1. indium gallium oxide (amorphous, 2 In per 1 Ga), O atom (bonded to 2 In and 2 Ga; 3.62 Å from the defect) at interstitial H (charge -1; as a hydroxyl; nearest metals In at 2.4 Å, Ga at 2.4 Å, In at 2.6 Å, In at 2.6 Å and In at 3.1 Å): LAK on r2SCAN geometries (remark: such values missed their lab check; a learned potential made the glass; metals trap two of the electrons, and in HSE06 such forms are almost never as stable as charge +1; includes a lasting rearrangement of the glass) ¹⁷O quadrupole coupling constant (C_Q) 3.02 MHz
2. amorphous In-Ga-Zn oxide (In:Ga:Zn = 3:2:1), O atom (bonded to 3 In; 3.08 Å from the defect) at interstitial H (charge -1; as a hydroxyl; nearest metals Ga at 2.4 Å, In at 2.5 Å, In at 2.8 Å, In at 3.0 Å and In at 3.6 Å): HSE06 on r2SCAN geometries (remark: such values missed their lab check; a learned potential made the glass; it may ionize in a larger cell; metals trap two of the electrons, and in HSE06 such forms are almost never as stable as charge +1) ¹⁷O quadrupole coupling constant (C_Q) 4.70 MHz
3. gallium zinc oxide (amorphous, 1 Ga per 5 Zn), O atom (bonded to 1 Ga and 2 Zn at 1.85 to 1.93 Å), defect-free, quenched sample 6: HSE06 on r2SCAN geometries (remark: such values missed their lab check; a learned potential made the glass) ¹⁷O quadrupole coupling constant (C_Q) 3.55 MHz
4. indium gallium oxide (amorphous, 1 In per 5 Ga), O atom (bonded to 3 Ga; 3.46 Å from the defect) at interstitial H (charge +1; as a hydroxyl; nearest metals Ga at 2.4 Å, Ga at 2.5 Å, Ga at 2.6 Å, Ga at 3.0 Å and Ga at 3.4 Å): HSE06 on r2SCAN geometries (remark: such values missed their lab check; a learned potential made the glass) ¹⁷O quadrupole coupling constant (C_Q) 5.82 MHz
5. amorphous indium gallium zinc oxide with an atomic ratio of In:Ga:Zn = 2:3:1, O atom (bonded to 2 In and 1 Ga at 1.87 to 2.15 Å), defect-free, quenched sample 6: HSE06 on r2SCAN geometries (remark: such values missed their lab check; a learned potential made the glass) ¹⁷O quadrupole coupling constant (C_Q) 7.14 MHz
6. indium zinc oxide (amorphous, 1 In per 1 Zn), O atom (bonded to 1 In and 2 Zn at 1.93 to 2.07 Å), defect-free, quenched sample 7: r2SCAN meta-GGA (remark: such values missed their lab check; a learned potential made the glass) ¹⁷O quadrupole coupling constant (C_Q) 5.27 MHz, asymmetry parameter of the nuclear quadrupole interaction 0.70
7. indium zinc oxide (amorphous, 1 In per 3 Zn), O atom (bonded to 1 In and 3 Zn; 2.52 Å from the defect) at interstitial H (charge -1; as H on metal; nearest metals Zn at 1.6 Å, Zn at 1.7 Å, In at 3.0 Å, Zn at 3.0 Å and In at 3.1 Å): HSE06 on r2SCAN geometries (remark: such values missed their lab check; a learned potential made the glass; the structure isn't a minimum in HSE06; usually not the lowest form at this charge) ¹⁷O quadrupole coupling constant (C_Q) -0.58 MHz
8. gallium zinc oxide (amorphous, 1 Ga per 1 Zn), O atom (bonded to 2 Ga and 1 Zn at 1.84 to 2.03 Å), defect-free, quenched sample 5: HSE06 on r2SCAN geometries (remark: such values missed their lab check; a learned potential made the glass) ¹⁷O quadrupole coupling constant (C_Q) 4.48 MHz
9. indium zinc oxide (amorphous, 1 In per 2 Zn), O atom (bonded to 2 In and 2 Zn; 3.77 Å from the defect) at interstitial H (charge +1; as a hydroxyl; nearest metals Zn at 2.4 Å, Zn at 2.5 Å, Zn at 2.6 Å, In at 2.7 Å and Zn at 3.0 Å): HSE06 on r2SCAN geometries (remark: such values missed their lab check; a learned potential made the glass) ¹⁷O quadrupole coupling constant (C_Q) -2.42 MHz
10. amorphous In-Ga-Zn oxide (In:Ga:Zn = 2:1:2), O atom (bonded to 1 In, 1 Ga and 1 Zn; to 2 In, 1 Ga and 1 Zn without the defect; 3.29 Å from the defect) at an O vacancy (charge 0; the missing O was bonded to 2 In and 1 Zn; nearest metals In at 1.9 Å, Zn at 2.3 Å, Zn at 2.6 Å, In at 2.7 Å and Zn at 3.2 Å): r2SCAN meta-GGA (remark: such values missed their lab check; a learned potential made the glass; it may ionize in a larger cell) ¹⁷O quadrupole coupling constant (C_Q) 5.13 MHz, asymmetry parameter of the nuclear quadrupole interaction 0.55
11. amorphous indium gallium zinc oxide with an atomic ratio of In:Ga:Zn = 1:3:6, O atom (bonded to 1 In and 3 Zn; 2.53 Å from the defect) at an O vacancy (charge +2; the missing O was bonded to 1 In and 3 Zn; nearest metals Zn at 2.2 Å, Zn at 2.2 Å, Zn at 2.3 Å, In at 2.4 Å and Zn at 3.0 Å): r2SCAN meta-GGA (remark: such values missed their lab check; a learned potential made the glass; includes a lasting rearrangement of the glass) ¹⁷O quadrupole coupling constant (C_Q) -1.54 MHz, asymmetry parameter of the nuclear quadrupole interaction 0.12
12. indium gallium oxide (amorphous, 1 In per 1 Ga), O atom (bonded to 1 In and 2 Ga at 1.87 to 2.14 Å), defect-free, quenched sample 6: HSE06 on r2SCAN geometries (remark: such values missed their lab check; a learned potential made the glass) ¹⁷O quadrupole coupling constant (C_Q) 6.18 MHz
13. amorphous indium gallium zinc oxide with an atomic ratio of In:Ga:Zn = 1:3:2, O atom (bonded to 2 Ga and 1 Zn; 3.84 Å from the defect) at an O vacancy (charge +2; the missing O was bonded to 2 Ga and 1 Zn; nearest metals Ga at 1.9 Å, Zn at 2.6 Å, Ga at 2.6 Å, Ga at 3.3 Å and Zn at 3.4 Å): LAK on r2SCAN geometries (remark: such values missed their lab check; a learned potential made the glass; the sign means little, as η is near 1) ¹⁷O quadrupole coupling constant (C_Q) -3.77 MHz
14. amorphous indium gallium zinc oxide with an atomic ratio of In:Ga:Zn = 2:1:3, O atom (bonded to 1 In and 3 Zn; 1.58 Å from the defect) at an O vacancy with one H 3.7 Å away (charge +1; as H on metal; the missing O was bonded to 3 In and 2 Zn; the metals nearest to the vacant site are Zn at 2.2 Å, In at 2.2 Å, In at 2.3 Å, In at 2.5 Å and Zn at 2.5 Å): r2SCAN meta-GGA (remark: such values missed their lab check; a learned potential made the glass) ¹⁷O quadrupole coupling constant (C_Q) -3.22 MHz, asymmetry parameter of the nuclear quadrupole interaction 0.59
15. gallium zinc oxide (amorphous, 1 Ga per 2 Zn), O atom (bonded to 1 Ga and 2 Zn; 2.96 Å from the defect) at interstitial H (charge -1; as H on metal; nearest metals Zn at 1.6 Å, Zn at 1.7 Å, Zn at 2.3 Å, Zn at 2.5 Å and Ga at 2.9 Å): HSE06 on r2SCAN geometries (remark: such values missed their lab check; a learned potential made the glass; usually not the lowest form at this charge) ¹⁷O quadrupole coupling constant (C_Q) 3.74 MHz
16. amorphous In-Ga-Zn oxide (In:Ga:Zn = 1:4:1), O atom (of a hydroxyl; neighbours Zn at 1.96 Å (which has 4 O), Ga at 2.12 Å (5 O), In at 2.52 Å (6 O); H at 0.961 Å; 0.96 Å from the defect) at interstitial H (charge -1; as a hydroxyl; nearest metals Ga at 2.4 Å, Zn at 2.4 Å, Ga at 2.5 Å, Ga at 2.5 Å and In at 2.8 Å): HSE06 on r2SCAN geometries (remark: such values missed their lab check; a learned potential made the glass; metals trap two of the electrons, and in HSE06 such forms are almost never as stable as charge +1) ¹⁷O quadrupole coupling constant (C_Q) -6.53 MHz, asymmetry parameter of the nuclear quadrupole interaction 0.85
17. InGaZnO4 (amorphous, low density, 5.53 g/cm³), O atom (bonded to 1 Ga and 2 Zn; to 1 Ga and 3 Zn without the defect; 1.83 Å from the defect) at interstitial H (charge +1; as a hydroxyl; nearest metals Ga at 2.3 Å, Zn at 2.4 Å, Zn at 2.5 Å, Zn at 2.5 Å and Ga at 2.9 Å): r2SCAN meta-GGA (remark: such values missed their lab check; a learned potential made the glass) ¹⁷O quadrupole coupling constant (C_Q) 4.94 MHz, asymmetry parameter of the nuclear quadrupole interaction 0.57
18. indium gallium oxide (amorphous, 1 In per 2 Ga), O atom (bonded to 2 In and 1 Ga; 3.38 Å from the defect) at an O vacancy (charge +2; the missing O was bonded to 2 In and 2 Ga; nearest metals In at 2.0 Å, Ga at 2.3 Å, Ga at 2.4 Å, In at 2.5 Å and In at 3.5 Å): LAK on r2SCAN geometries (remark: such values missed their lab check; a learned potential made the glass; the sign means little, as η is near 1) ¹⁷O quadrupole coupling constant (C_Q) -2.58 MHz
19. indium zinc oxide (amorphous, 1 In per 5 Zn), O atom (bonded to 4 Zn at 1.93 to 2.10 Å), defect-free, quenched sample 6: HSE06 on r2SCAN geometries (remark: such values missed their lab check; a learned potential made the glass) ¹⁷O quadrupole coupling constant (C_Q) -2.62 MHz
20. amorphous Ga-Zn oxide (Ga:Zn = 2:1), O atom (bonded to 1 Ga and 3 Zn; 3.91 Å from the defect) at interstitial H (charge +1; as a hydroxyl; nearest metals Zn at 2.3 Å, Ga at 2.4 Å, Zn at 2.5 Å, Ga at 2.7 Å and Ga at 3.2 Å): LAK on r2SCAN geometries (remark: such values missed their lab check; a learned potential made the glass; includes a lasting rearrangement of the glass) ¹⁷O quadrupole coupling constant (C_Q) 1.78 MHz
21. a-Ga2O3, O atom (bonded to 3 Ga at 1.83 to 1.91 Å) (the highest in coupling of 5 such), defect-free, quenched sample 5: HSE06 on r2SCAN geometries (remark: such values missed their lab check; a learned potential made the glass) ¹⁷O quadrupole coupling constant (C_Q) 6.55 MHz
22. gallium zinc oxide (amorphous, 5 Ga per 1 Zn), O atom (bonded to 3 Ga; 3.02 Å from the defect) at an O vacancy holding two H (charge +2; as one H on metal and a hydroxyl; the missing O was bonded to 3 Ga; nearest metals Ga at 1.8 Å, Ga at 1.8 Å, Ga at 2.5 Å, Ga at 3.3 Å and Ga at 3.4 Å): HSE06 on r2SCAN geometries (remark: such values missed their lab check; a learned potential made the glass) ¹⁷O quadrupole coupling constant (C_Q) 3.08 MHz
23. amorphous indium gallium zinc oxide with an atomic ratio of In:Ga:Zn = 5:1:3, O atom (bonded to 1 Ga and 3 Zn; 2.92 Å from the defect) at interstitial H (charge -1; as H on metal; nearest metals Zn at 1.7 Å, Zn at 1.9 Å, In at 2.3 Å, Ga at 2.4 Å and Zn at 3.1 Å): r2SCAN meta-GGA (remark: such values missed their lab check; a learned potential made the glass; usually not the lowest form at this charge; the sign means little, as η is near 1) ¹⁷O quadrupole coupling constant (C_Q) 1.52 MHz, asymmetry parameter of the nuclear quadrupole interaction 0.97
24. amorphous In-Zn oxide (In:Zn = 2:1), O atom (bonded to 2 In and 2 Zn; 3.34 Å from the defect) at interstitial H (charge -1; as H on metal; nearest metals In at 2.0 Å, In at 2.1 Å, In at 2.8 Å, In at 3.0 Å and Zn at 3.0 Å): HSE06 on r2SCAN geometries (remark: such values missed their lab check; a learned potential made the glass; usually not the lowest form at this charge; includes a lasting rearrangement of the glass) ¹⁷O quadrupole coupling constant (C_Q) 1.83 MHz
25. amorphous indium gallium zinc oxide with an atomic ratio of In:Ga:Zn = 5:1:6, O atom (bonded to 2 In and 2 Zn; to 1 In and 3 Zn without the defect; 2.29 Å from the defect) at an O vacancy with one H 2.7 Å away (charge -1; as H on metal; the missing O was bonded to 1 In and 3 Zn; the metals nearest to the vacant site are Zn at 1.6 Å, Zn at 1.8 Å, In at 2.0 Å, Zn at 2.2 Å and Zn at 3.1 Å): r2SCAN meta-GGA (remark: such values missed their lab check; a learned potential made the glass; it may ionize in a larger cell; metals trap two of the electrons, and in HSE06 such forms are almost never as stable as charge +1) ¹⁷O quadrupole coupling constant (C_Q) 3.04 MHz, asymmetry parameter of the nuclear quadrupole interaction 0.79
26. amorphous indium gallium zinc oxide with an atomic ratio of In:Ga:Zn = 1:2:1, O atom (bonded to 3 Ga; 3.53 Å from the defect) at interstitial H (charge +1; as a hydroxyl; nearest metals Ga at 2.3 Å, Ga at 2.4 Å, In at 2.8 Å, Ga at 2.9 Å and In at 3.0 Å): r2SCAN meta-GGA (remark: such values missed their lab check; a learned potential made the glass; includes a lasting rearrangement of the glass) ¹⁷O quadrupole coupling constant (C_Q) 5.73 MHz, asymmetry parameter of the nuclear quadrupole interaction 0.60
27. amorphous In-Zn oxide (In:Zn = 5:1), O atom (bonded to 3 In and 1 Zn at 1.98 to 2.32 Å), defect-free, quenched sample 5: r2SCAN meta-GGA (remark: such values missed their lab check; a learned potential made the glass) ¹⁷O quadrupole coupling constant (C_Q) 1.86 MHz, asymmetry parameter of the nuclear quadrupole interaction 0.32